compound  method  remark  result
GaAs1−xPx (x = 0.75)/AlP grown on GaP(001)  HSE06 with spin–orbit coupling  -  barrier height for electrons going from GaAs0.25P0.75 to AlP -0.592 eV; barrier height for holes going from GaAs0.25P0.75 to AlP 0.809 eV; calculated band gap of GaAs0.25P0.75 1.99 eV; calculated band gap of AlP 2.20 eV
GaAs1−xSbx (x = 0.125)/ZnxCd1−xS (x = 0.4375) grown on GaAs(110)  HSE06 with spin–orbit coupling  this method failed a lab check: barrier for electrons  barrier height for electrons going from GaAs0.875Sb0.125 to Zn0.4375Cd0.5625S -0.310 eV
In0.75Al0.25As/InAs on In0.75Al0.25As(001)  HSE06 with spin–orbit coupling  -  barrier height for electrons going from In0.75Al0.25As to InAs -0.336 eV; barrier height for holes going from In0.75Al0.25As to InAs -0.200 eV; calculated band gap of In0.75Al0.25As 0.851 eV; calculated band gap of InAs 0.316 eV
AlP1−xSbx (x = 0.625)/Al0.9375Ga0.0625P0.25Sb0.75 grown on InP(001)  HSE06 with spin–orbit coupling  -  barrier height for electrons going from AlP0.375Sb0.625 to Al0.9375Ga0.0625P0.25Sb0.75 0.103 eV; barrier height for holes going from AlP0.375Sb0.625 to Al0.9375Ga0.0625P0.25Sb0.75 -0.207 eV; calculated band gap of AlP0.375Sb0.625 1.38 eV; calculated band gap of Al0.9375Ga0.0625P0.25Sb0.75 1.28 eV
GaP/Al0.0625Ga0.9375As0.25P0.75 on GaP(001)  HSE06 with spin–orbit coupling  -  barrier height for electrons going from GaP to Al0.0625Ga0.9375As0.25P0.75 -0.0463 eV; barrier height for holes going from GaP to Al0.0625Ga0.9375As0.25P0.75 -0.179 eV; calculated band gap of GaP 2.22 eV; calculated band gap of Al0.0625Ga0.9375As0.25P0.75 1.99 eV
InxGa1−xAs (x = 0.3125)/In0.8125Al0.0625Ga0.125As grown on InP(001)  HSE06 with spin–orbit coupling  -  barrier height for electrons going from In0.3125Ga0.6875As to In0.8125Al0.0625Ga0.125As -0.0870 eV; barrier height for holes going from In0.3125Ga0.6875As to In0.8125Al0.0625Ga0.125As 0.0200 eV; calculated band gap of In0.3125Ga0.6875As 0.589 eV; calculated band gap of In0.8125Al0.0625Ga0.125As 0.522 eV
CdxMg1−xS (x = 0.9375)/HgxMg1−xSe (x = 0.375) grown on Hg0.0625Cd0.9375S(001)  HSE06 with spin–orbit coupling  -  barrier height for electrons going from Cd0.9375Mg0.0625S to Hg0.375Mg0.625Se -0.0147 eV; barrier height for holes going from Cd0.9375Mg0.0625S to Hg0.375Mg0.625Se -0.517 eV; calculated band gap of Cd0.9375Mg0.0625S 2.22 eV; calculated band gap of Hg0.375Mg0.625Se 1.69 eV
Hg0.1875Cd0.0625Mg0.75S0.875Se0.125/ZnS1−xSex (x = 0.625) grown on ZnS0.125Se0.875(001)  HSE06 with spin–orbit coupling  -  barrier height for electrons going from Hg0.1875Cd0.0625Mg0.75S0.875Se0.125 to ZnS0.375Se0.625 0.382 eV; barrier height for holes going from Hg0.1875Cd0.0625Mg0.75S0.875Se0.125 to ZnS0.375Se0.625 -0.753 eV; calculated band gap of Hg0.1875Cd0.0625Mg0.75S0.875Se0.125 2.92 eV; calculated band gap of ZnS0.375Se0.625 2.55 eV
ZnxCd1−xSe (x = 0.1875)/MgSe grown on Zn0.125Cd0.875Se(001)  HSE06 with spin–orbit coupling  -  barrier height for electrons going from Zn0.1875Cd0.8125Se to MgSe 1.20 eV; barrier height for holes going from Zn0.1875Cd0.8125Se to MgSe 0.743 eV; calculated band gap of Zn0.1875Cd0.8125Se 1.48 eV; calculated band gap of MgSe 3.42 eV
MgTe/CdTe on MgTe(001)  HSE06 with spin–orbit coupling  -  barrier height for electrons going from MgTe to CdTe -1.01 eV; barrier height for holes going from MgTe to CdTe -0.731 eV; calculated band gap of MgTe 3.00 eV; calculated band gap of CdTe 1.26 eV
GaAs1−xSbx (x = 0.9375)/InAs1−xSbx (x = 0.0625) grown on GaSb(110)  HSE06 with spin–orbit coupling  -  barrier height for electrons going from GaAs0.0625Sb0.9375 to InAs0.9375Sb0.0625 -0.781 eV; barrier height for holes going from GaAs0.0625Sb0.9375 to InAs0.9375Sb0.0625 0.509 eV; calculated band gap of GaAs0.0625Sb0.9375 0.481 eV; calculated band gap of InAs0.9375Sb0.0625 0.209 eV
ZnxCd1−xTe (x = 0.125)/MgS1−xTex (x = 0.875) grown on MgS0.125Te0.875(001)  HSE06 with spin–orbit coupling  -  barrier height for electrons going from Zn0.125Cd0.875Te to MgS0.125Te0.875 0.736 eV; barrier height for holes going from Zn0.125Cd0.875Te to MgS0.125Te0.875 0.775 eV; calculated band gap of Zn0.125Cd0.875Te 1.29 eV; calculated band gap of MgS0.125Te0.875 2.80 eV